First-principles data

* stannite Ag2ZnSiSe4, -1.5% biaxial strain in the (001) plane: HSE06 atomic volume 24.1 Å³/atom
* CaLaGaSn in Amm2: HSE06 atomic volume 29.5 Å³/atom
* chalcopyrite CdSiAs2, at 2 GPa: r2SCAN atomic volume 23.3 Å³/atom
* YLu2Sc3Pd6 in Immm: PBEsol atomic volume 18.7 Å³/atom
* BiSeO in I4/mmm: PBEsol+D3(BJ) atomic volume 19.6 Å³/atom
* Ga2B2N3Sb in R3m: r2SCAN+rVV10 atomic volume 11.6 Å³/atom
* Mn2CoIn in F-43m: PET-OMat-S (machine-learned potential) atomic volume 14.5 Å³/atom
* Ta2Mn4GeSi in P4/mmm: HSE06 (remark: doubtful: it relaxed to a cell whose proportions differ from the given one's by over 8%) atomic volume 15.8 Å³/atom
* CaZnSi in P63/mmc, -2.25% biaxial strain in the (0001) plane: r2SCAN atomic volume 20.6 Å³/atom
* Cs2HfBr5I in I4mm, +1% biaxial strain in the (110) plane: HSE06 atomic volume 40.5 Å³/atom
* Y3ZrRh4 in P4/mmm, +1% biaxial strain in the (001) plane: PBEsol atomic volume 19.1 Å³/atom
* BaCaPb in Pnma, -1% biaxial strain in the (100) plane: SevenNet-l3i5+D3(BJ) (machine-learned potential) atomic volume 37.7 Å³/atom
* La2CoRu2Ni in C2/m: r2SCAN atomic volume 17.8 Å³/atom
* Ga2Al2B3P7 in R3m: PBEsol atomic volume 16.4 Å³/atom
* AlTi2BiO6 in I4mm: PET-OMat-S (machine-learned potential) atomic volume 13.5 Å³/atom
* TaNbAu8Ag2 in P4/mmm, -0.75% uniaxial strain along [001]: r2SCAN atomic volume 17.5 Å³/atom